* substitutional P on Ir sites at the IrAl(110)/O-terminated α-quartz SiO2(0001) coincidence interface, optimal segregation site, A = 1.27 nm² per solute, coincidence lattice of 10:6 surface meshes, azimuthal rotation 0°, SiO2 strained by 1.4% and -0.6%: DFT (r2SCAN) (remark: an idealized interface, with no sites tried inside the SiO2; the partner has distorted; the host has moments that may be an artifact) shortest P–Ir interatomic distance involving the solute 2.45 Å, shortest P–Al interatomic distance involving the solute 2.96 Å, Q_Bader(P solute) -0.07 e, site volume of the P solute from Voronoi tessellation 17.7 Å^3